Simulation summary

Q: What does DFT-r2SCAN give for WMo2Ru3(11-20) surface (P-6m2) (thickness t = 4.1 Å)?
A: The density of states within about 0.2 eV of the Fermi level is 1.107 states/eV per atom.

Task: estimate the DFT-r2SCAN result for Ni2AgCuAl6(11-20) surface (P3m1) (thickness t = 6.2 Å) (remark: doubtful).
Answer: density of states within about 0.2 eV of the Fermi level 0.354 states/eV per atom

Task: estimate the DFT-HSE06 result for YScAg4(110) surface (P4/mmm) (thickness t = 10.1 Å).
Answer: density of states within about 0.2 eV of the Fermi level 0.487 states/eV per atom

Q: What does DFT-r2SCAN give for VS(11-20) surface (P-6m2) (thickness t = 9.3 Å) (remark: doubtful)?
A: The density of states within about 0.2 eV of the Fermi level is 0.507 states/eV per atom, the spin polarisation near the Fermi level is -9.23 % and the largest spin moment on one atom is 2.025 μB.